Crystal & Case & Theory & Remark & Band position (harmonic approximation) [cm⁻¹] \\
\hline
amorphous SiO2 with 4.1 OH per nm² & band of the bend of OH bonded to Hf and Si (the higher in wavenumber of 2 such; one mode per cell) at the reacting site before the step (O)2HfCl2* + H2O → (O)2HfCl(OH)* + HCl (earlier: HfCl4 binds at O-H and loses Cl as HCl, then the grafted group loses Cl as HCl to another O-H), 1.5 nm² cell & DFT-PBEsol & such values missed their lab check in r2SCAN+rVV10; one small patch, and a learned potential made the glass & 970 \\